* rhombohedral nickel aluminum silicide Ni₈AlSi₂ (R3̄c, rhombohedral): r2SCAN formation energy per atom -0.41 eV atom⁻¹
* rhombohedral C₄O₃Zr₈ (R3̄m, rhombohedral): phonons alone in r2SCAN, at 300 K mean free path of conduction electrons at 300 K with the r2SCAN meta-GGA 5.6 nm
* orthorhombic silver tin selenide AgSn₂Se₃ (Immm, orthorhombic): r2SCAN+rVV10 mean atomic volume 24.0 Å³ per atom
* cubic As₄Si₃ (P4̄3m, cubic): r2SCAN modulus of rigidity (G) 46 GPa, elastic modulus (E) 113 GPa